Within r²SCAN+rVV10, a neutral Sc-on-Fe antisite in Sc2FeAu (space group P4/mmm) (32-atom cell) is found to have an electronic density of states near the Fermi level (within about 0.4 eV) of 0.562 states/eV per atom.
Zn substituting for Pt in L12 Pt3Sn (space group Pm-3m) (1 in 24) was studied in HSE06, where its electronic density of states near the Fermi level (within about 0.4 eV) equals 0.204 states/eV per atom.
Within HSE06, $\mathrm{Pd_{Ag}}$ in Ag1 Zr3 (space group Pm$\bar{3}$n) (Pd doping level: 12.5%) is found to have an electronic density of states near the Fermi level (within about 0.4 eV) of 0.834 states/eV per atom.
Ti4Ga2Sn5Ge (space group Cm) was studied in PBEsol, where its electronic density of states near the Fermi level (within about 0.4 eV) equals 0.432 states/eV per atom and its formation energy referenced to the Amm2 phases of Ti$_2$GaGe$_3$ and Ti$_2$GaSn$_3$ equals 19.98 meV/atom.
$\mathrm{Pb_{Si}}$ in Al1 La2 Si1 (space group Pmc2$_1$) (1 of 8 replaced) was studied in HSEsol, where its electronic density of states near the Fermi level (within about 0.4 eV) equals 0.708 states/eV per atom.
Neutral $\mathrm{Ta_{In}}$ in In1 Ta3 (space group Pm$\bar{3}$n) (cell size N$_{atoms}$ = 32) was studied in SOGGA11, where its electronic density of states near the Fermi level (within about 0.4 eV) equals 1.092 states/eV per atom.
Ba2 Ge3 Pd1 Zn4 (space group C222) was studied in TM, where its electronic density of states near the Fermi level (within about 0.4 eV) equals 0.282 states/eV per atom.
Neutral $\mathrm{Zn_{Au}}$ in Au4 In1 Zn3 (space group P4/mmm) (cell size N$_{atoms}$ = 32) was studied in HSE06, where its electronic density of states near the Fermi level (within about 0.4 eV) equals 0.201 states/eV per atom.
Within PBEsol, Ge4 La2 Pd3 Ti1 (space group C222) is found to have an electronic density of states near the Fermi level (within about 0.4 eV) of 0.503 states/eV per atom.
Within r²SCAN+SOC, $\mathrm{Cd_{Sc}}$ in Rh9 Sc2 W1 (space group P4/mmm) (1 of 8 replaced) is found to have an electronic density of states near the Fermi level (within about 0.4 eV) of 0.809 states/eV per atom.
N1 Ti4 (space group Cmmm) was studied in HSEsol, where its electronic density of states near the Fermi level (within about 0.4 eV) equals 0.393 states/eV per atom.
Within optB88-vdW, $\mathrm{Ti_{Zr}}$ (next to 3 Ir and 4 P) in Ir1 P1 Zr2 (space group P$\bar{1}$) (1 of 16 replaced) is found to have an electronic density of states near the Fermi level (within about 0.4 eV) of 0.705 states/eV per atom.
Neutral $\mathrm{B_{i}}$ in Ni1 Pt7 (space group Fm$\bar{3}$m) (cell size N$_{atoms}$ = 32) was studied in r²SCAN (remark: doubtful: the cells may be in different spin or electronic states, so their differences needn't come from the stated change), where its electronic density of states near the Fermi level (within about 0.4 eV) equals 1.126 states/eV per atom, its spin polarization P close to the Fermi level equals -24.19 %, its net magnetic moment of the simulation cell (spin only) equals 8.383 μB and its maximum spin magnetic moment on a single atom equals 1.145 μB.
$\mathrm{Mo_{Ir}}$ in Cu3Au-type NbIr$_3$ (1 of 24 replaced) was studied in LDA, where its electronic density of states near the Fermi level (within about 0.4 eV) equals 0.501 states/eV per atom.
Within r²SCAN+rVV10, Cr1 Se8 Te3 (space group P$\bar{3}$m1) is found to have an electronic density of states near the Fermi level (within about 0.4 eV) of 0.361 states/eV per atom, a spin polarization P close to the Fermi level of 42.19 % and a maximum spin magnetic moment on a single atom of 2.926 μB.
Within HSE06, Au1 Ca1 Ga6 (space group P4/mmm) is found to have an electronic density of states near the Fermi level (within about 0.4 eV) of 0.248 states/eV per atom.
Within r²SCAN, $\mathrm{Cr_{Pd}}$ (site 2 of 2) in D022 NbPd$_3$ (1 of 27 replaced) is found to have an electronic density of states near the Fermi level (within about 0.4 eV) of 0.504 states/eV per atom, a spin polarization P close to the Fermi level of -7.79 %, a net magnetic moment of the simulation cell (spin only) of 3.918 μB and a maximum spin magnetic moment on a single atom of 3.523 μB.
Hf1 Mo1 Sb1 (space group I4/mmm) was studied in HSE06, where its electronic density of states near the Fermi level (within about 0.4 eV) equals 0.182 states/eV per atom, its Voigt–Reuss–Hill shear modulus equals 49.06 GPa, its aggregate Young's modulus Y (VRH) equals 128.2 GPa, its C11 equals 203.2 GPa, its C12 equals 22.91 GPa and its C13 equals 80.96 GPa.
Within LDA, $\mathrm{I_{Te}}$ (site 3 of 3) in Ge1 Sc5 Te5 (space group P$\bar{1}$) (1 of 15 replaced) is found to have an electronic density of states near the Fermi level (within about 0.4 eV) of 0.367 states/eV per atom.
Within HISS, B4 Hf1 Ti2 (space group Immm) is found to have an electronic density of states near the Fermi level (within about 0.4 eV) of 0.220 states/eV per atom.
Within LDA, a neutral Bi vacancy in Ti6InBi (space group Pm-3) (32-atom cell) is found to have an electronic density of states near the Fermi level (within about 0.4 eV) of 1.599 states/eV per atom.
$\mathrm{Bi_{Se}}$ (site 8 of 10) in Mo1 Nb2 Se10 Ta2 (space group Cm) (1 of 30 replaced) was studied in SOGGA, where its electronic density of states near the Fermi level (within about 0.4 eV) equals 0.563 states/eV per atom.
A neutral Si vacancy (site 1 of 2) in NbWSi2C4 (space group P3m1) (32-atom cell) was studied in HSE06, where its electronic density of states near the Fermi level (within about 0.4 eV) equals 0.304 states/eV per atom.
Within rev-vdW-DF2, $\mathrm{Li_{Pt}}$ (next to 11 Pt and 1 Ti) in Pt8 Ti1 (space group I4/mmm) (Li doping level: 12.5%) is found to have an electronic density of states near the Fermi level (within about 0.4 eV) of 0.719 states/eV per atom.
Within r²SCAN, $\mathrm{Pt_{Au}}$ in Au1 Cu2 Ga1 Sc4 (space group R$\bar{3}$m) (1 of 4 replaced) is found to have an electronic density of states near the Fermi level (within about 0.4 eV) of 0.648 states/eV per atom.
IrPd5 (space group P-6m2) was studied in PBEsol, where its electronic density of states near the Fermi level (within about 0.4 eV) equals 1.723 states/eV per atom.
Within HSE06, neutral $\mathrm{V_{C}}$ (5-fold site) in Al3 C3 Gd1 (space group P6$_3$/mmc) (cell size N$_{atoms}$ = 42) is found to have an electronic density of states near the Fermi level (within about 0.4 eV) of 0.095 states/eV per atom, a spin polarization P close to the Fermi level of 16.07 %, a net magnetic moment of the simulation cell (spin only) of 43.2 μB and a maximum spin magnetic moment on a single atom of 7.059 μB.
filled beta-Mn-type Mo$_3$Pd$_2$N was studied in r²SCAN+SOC, where its electronic density of states near the Fermi level (within about 0.4 eV) equals 0.514 states/eV per atom.
Within r²SCAN, In substituting for Cu in Pt2CuAl (space group P4/mmm) (8.33% In) is found to have an electronic density of states near the Fermi level (within about 0.4 eV) of 0.205 states/eV per atom.
Neutral $\mathrm{H_{i}}$ in C2 V3 (space group R$\bar{3}$c) (cell size N$_{atoms}$ = 40) was studied in mBEEF, where its electronic density of states near the Fermi level (within about 0.4 eV) equals 0.538 states/eV per atom.
Within r²SCAN, Mg substituting for In in ZrIn6 (space group Fm-3m) (1 in 24) is found to have an electronic density of states near the Fermi level (within about 0.4 eV) of 0.489 states/eV per atom.
Ni1 Sn2 (space group Fm$\bar{3}$m) was studied in r²SCAN-L (remark: doubtful), where its electronic density of states near the Fermi level (within about 0.4 eV) equals 0.361 states/eV per atom.